Simulation summary

crystal  system  method  remark  log10 of the rate constant from the adsorbed state in s⁻¹ at 250 °C
amorphous SiO2 surface with an OH density of 4.1 nm⁻²  reaction O-[C4H12NSi]* + CoCp2 → O-Co(C5H5)* + [C4H12NSi]C5H5 (CoCp2 = bis(cyclopentadienyl)cobalt) at a full inhibitor layer of bis(dimethylamino)dimethylsilane (bound by SiMe2(NMe2)2 + H* → SiC4H12N* + C2H7N; 2.1 per nm²), less one molecule per cell,, lateral cell area 1.45 nm², under 10 Pa of gas  transition-state theory on rev-vdW-DF2//r²SCAN+rVV10  not checked against measurements; from a constrained structure, not a true saddle; one patch of a glass that a learned potential made; the reference layer relaxed to a lower form; the slab has a lower form; with estimated vibrations  -20.0